First-principles data

Crystal & Symmetry & Method & Remark & Formation energy [eV per atom] \\
\hline
LuFe2CoC & P4/mmm & r2SCAN meta-GGA & - & 0.03 \\
Ti$_{2}$N$_{2}$BrI & No. 25 & PET-OMAD-S+D3(BJ) (machine-learned potential) & - & -1.53 \\
TaHfSi & No. 189 & DFT (PBEsol) & - & -0.65 \\
Sr2Cd2As3 & C2/m & DFT (PBEsol) & - & -0.76 \\
Ca$_{4}$SiGeO$_{8}$ & No. 65 & SevenNet-0 (machine-learned potential) & - & -2.71 \\
SnCuSb & No. 107 & r2SCAN+SOC & doubtful: it includes the strain energy of another functional's geometry & 0.25 \\
InAg$_{2}$SeS$_{2}$ & No. 9 & HSE06 hybrid DFT & doubtful: it includes the strain energy of another functional's geometry & -0.28 \\
ZrTiGe2Se2 & P4mm & DFT (PBEsol) & - & -1.00 \\